Calculated properties

am-InGaZnO4, O atom (neighbours Ga at 1.88 Å (which has 4 O), Ga at 1.96 Å (4 O), In at 2.16 Å (6 O), In at 2.44 Å (4 O); 4.36 Å from the defect) at an O vacancy holding one H (charge 0; as H on metal; the missing O was bonded to 1 Ga and 2 Zn; nearest metals Ga at 1.7 Å, Zn at 2.1 Å, In at 2.6 Å, Zn at 3.0 Å and Zn at 3.4 Å)
functional: HSE06 on r2SCAN geometries
remark: not checked against measurements; a learned potential made the glass; this form is never the stable one in HSE06
isotropic component of the ¹⁷O hyperfine tensor: -90.0 MHz
smallest-magnitude principal component of the oxygen-17 hyperfine interaction: -79.0 MHz
intermediate-magnitude principal component of the oxygen-17 hyperfine interaction: -79.0 MHz
largest-magnitude principal component of the oxygen-17 hyperfine interaction: -111 MHz